Ti2AlC (P63/mmc), Sn on Al's site by DFT-r2SCAN (remark: not checked against measurements) -> solution energy of Sn relative to bulk Sn and bulk Al -0.57 eV
HfF4 (100) surface, ligand transfer F* + AlCl(CH3)2 → CH3* + AlFCl(CH3), which hands CH3 to a top Hf atom (originally bonded to 6 F; already with 2 CH3 in place of as many F), surface unit cell of 1.52 nm² by RPBE//r2SCAN+rVV10 (remark: r2SCAN+rVV10 missed its lab check on barriers; a lower path may exist; other bonds change too; the barrier may be largely the molecule's release from another site; the product has a lower form) -> overall barrier height with desorption, max(Ej − Ei) for state j after state i 2.40 eV
hydroxylated monoclinic HfO2(001), with 7.6 bridging OH per nm², band of the O-H stretch of hydrogen-bonded OH bonded to two Hf (the higher in wavenumber of 2 such; one mode per cell) at the reacting site after the step O-H* + MoO2Cl2 → O-MoO2Cl* + HCl, 1.1 nm² cell by r2SCAN+rVV10 (remark: not checked against measurements; the product may have lower forms) -> infrared intensity I⊥ (per cell, field perpendicular to the surface plane) 2.4 km/mol
luzonite-type AlGa3As4, barium incorporated on the gallium sublattice (Ba_Ga), ordered alloy by r2SCAN with HSE06 band edges (remark: this method missed its lab check on levels) -> zero-phonon line for electron capture in charge state 0 0.93 eV, Franck–Condon relaxation energy on electron trapping by the 0 charge state 0.26 eV, mean phonon energy of the q → q − 1 electron-capture transition with q = 0 17 meV, classical electron capture barrier ΔEb (initial charge 0) 0.44 eV, emission linewidth at room temperature for electron capture by the 0 charge state 0.28 eV
protolysis reaction NH3 + Si(CH3)2(N(CH3)2)(NH2) → CH4 + Si(CH3)(N(CH3)2)(NH2)2 in the gas phase by transition-state theory with Eckart tunneling on PW6B95-D3(BJ)//ωB97X-D3(BJ) (remark: the same calculation in ωB97M-V missed its lab check on rates) -> log10 k at 100 °C (high-pressure limit, k in cm³ molecule⁻¹ s⁻¹) -41.9, log10 k at 200 °C (high-pressure limit, k in cm³ molecule⁻¹ s⁻¹) -36.1, log10 k at 300 °C (high-pressure limit, k in cm³ molecule⁻¹ s⁻¹) -32.3, log10 k at 400 °C (high-pressure limit, k in cm³ molecule⁻¹ s⁻¹) -29.5
β-Si3N4(0001) (NH2: 6.0/nm², NH: 6.0/nm²), reaction N-H* + SiHMe3 → N-SiMe3* + H2 (first ligand exchange), 1.50 nm² surface cell by r2SCAN+rVV10 -> zero-point vibrational energy (ZPVE) correction to the barrier from the adsorbed state -0.11 eV, zero-point correction to ETS − E(separated reactants) -0.09 eV, vibrational zero-point contribution to the adsorption energy ΔE_ads in the pre-reaction complex 0.03 eV, reaction zero-point energy change ΔZPE (infinitely separated reactants to infinitely separated products) -0.19 eV
gas-phase dissociation Mg(iPr)2 → Mg(iPr) + iPr by CCSD(T)//ωB97X-D3(BJ) (remark: not checked against measurements) -> bond dissociation energy D_0 2.15 eV
otherwise Cl-passivated Si(001)-2×1 surface, reaction InCl3(g) → InCl2* + Cl* (dissociative adsorption) at the two atoms of one dimer (bare Si and bare Si), surface cell area 2.36 nm² by r2SCAN+rVV10 (remark: not checked against measurements) -> reaction energy from separated reactants to product -2.92 eV
bare Ru(0001) surface, Cl atom (bonded to Nb, and to Ru of the surface; one of 2 alike) of intact adsorbed NbCl5, at a coverage of 0.99/nm² by RPBE ΔSCF on r2SCAN+rVV10 geometries (remark: not checked against measurements) -> ΔEB(Cl 2p3/2) + Φ(adsorbate-free surface), relative to the average over 5 Cl bonded to Nb in gaseous NbCl5 -2.03 eV
P diffusion along the Σ7 (321)[-111] symmetric tilt grain boundary in fcc Ir by RPBE (remark: the same calculation in r2SCAN missed its lab check) -> diffusion activation energy along [-111], including any defect formation 1.58 eV, diffusion activation energy along [1-45], including any defect formation 2.21 eV, activation energy in the easiest direction minus the bulk value -0.47 eV, segregation-corrected activation energy difference, Qgb + E_seg − Q_bulk (easiest direction) -2.29 eV
unfunctionalized TiN(100), ordered monolayer of the alcohol C12H26O (R-OH → RO* + ½ H2, R = dodecyl), molecular coverage 4.48 nm⁻², 2 per periodic cell by rev-vdW-DF2 (remark: this kind of calculation missed its lab check; such tilts were far too large) -> mean chain tilt from the substrate normal 37.5 °
amorphous indium zinc oxide with an atomic In:Zn ratio of 2:1, O atom (of a hydroxyl; neighbours Zn at 2.12 Å (which has 4 O), In at 2.17 Å (6 O), In at 2.30 Å (6 O); H at 0.979 Å; 0.98 Å from the defect) at interstitial H (charge -1; as a hydroxyl; nearest metals Zn at 2.5 Å, In at 2.5 Å, Zn at 2.5 Å, In at 2.9 Å and Zn at 3.1 Å) by r2SCAN ΔSCF (remark: a learned potential made the glass; it may ionize in a larger cell; metals trap two of the electrons, and in HSE06 such forms are almost never as stable as charge +1; without the cell's charged background, about 0.2 eV higher per unit of positive charge) -> ΔEB(O 1s) with respect to the pristine-film O average 1.34 eV